Simulation summary

Calculations on Ag1 Au1 Mg1 Sr1 (R3m) with r²SCAN yield a states at the Fermi level per eV per atom of its element (Sr 4d) of 0.57, a states at the Fermi level per eV per atom of its element (Ag 4d) of 0.026 and a states at the Fermi level per eV per atom of its element (Au 5d) of 0.041. With r²SCAN, we obtain for Ir1 Ru3 V1 (P2_1/m) a states at the Fermi level per eV per atom of its element (V 3d) of 0.95, a states at the Fermi level per eV per atom of its element (Ru 4d) of 0.73 and a states at the Fermi level per eV per atom of its element (Ir 5d) of 0.51. Calculations on B2 La1 Mg1 Ni8 (P6/mmm) with r²SCAN yield a states at the Fermi level per eV per atom of its element (La 5d) of 0.15, a states at the Fermi level per eV per atom of its element (La 4f) of 0.033, a states at the Fermi level per eV per atom of its element (Ni 3d) of 0.28 and a states at the Fermi level per eV per atom of its element (B 2p) of 0.11. With r²SCAN, we obtain for Co1 Ir1 La4 (Cmmm) a states at the Fermi level per eV per atom of its element (La 5d) of 0.77, a states at the Fermi level per eV per atom of its element (La 4f) of 0.072, a states at the Fermi level per eV per atom of its element (Co 3d) of 0.22 and a states at the Fermi level per eV per atom of its element (Ir 5d) of 0.13. With r²SCAN, we obtain for Fe1 Ga2 Ru4 Zn1 (P4/mmm) a states at the Fermi level per eV per atom of its element (Fe 3d) of 0.30, a states at the Fermi level per eV per atom of its element (Ru 4d) of 1.52, a states at the Fermi level per eV per atom of its element (Zn 3d) of 0.068, a states at the Fermi level per eV per atom of its element (Ga 4s) of 0.035 and a states at the Fermi level per eV per atom of its element (Ga 4p) of 0.13. With r²SCAN, we obtain for Fe3AlC (R-3m) a states at the Fermi level per eV per atom of its element (Fe 3d) of 0.96, a states at the Fermi level per eV per atom of its element (Al 3p) of 0.080 and a states at the Fermi level per eV per atom of its element (C 2p) of 0.066. With r2SCAN+rVV10, we obtain for Na2 Se6 U1 Zr2 (C2/m) a states at the Fermi level per eV per atom of its element (U 6d) of 0.49, a states at the Fermi level per eV per atom of its element (U 5f) of 0.42, a states at the Fermi level per eV per atom of its element (Zr 4d) of 1.01 and a states at the Fermi level per eV per atom of its element (Se 4p) of 0.086. With r2SCAN+rVV10, we obtain for Ag1 Cu1 Ga2 Po2 Se2 (C2) a states at the Fermi level per eV per atom of its element (Cu 3d) of 0.003, a states at the Fermi level per eV per atom of its element (Ag 4d) of 0.001, a states at the Fermi level per eV per atom of its element (Ga 4s) of 0.00, a states at the Fermi level per eV per atom of its element (Ga 4p) of 0.00, a states at the Fermi level per eV per atom of its element (Po 6p) of 0.004 and a states at the Fermi level per eV per atom of its element (Se 4p) of 0.002.